We ran r²SCAN on Ba4HfNb9O18 (P4/mmm, no. 123) and found that its mean interband ε2 from 800 to 2500 nm is 7.1.
When Sc3Mo2Si3 (P6_3/mcm, no. 193) is calculated with r²SCAN, the mean interband ε2 from 800 to 2500 nm is 34.
When IrPdPt (P3m1) is calculated with r²SCAN, the mean interband ε2 from 800 to 2500 nm is 87.
When La2Ga2Te (R-3m, no. 166) is calculated with r2SCAN+rVV10, the mean interband ε2 from 800 to 2500 nm is 15.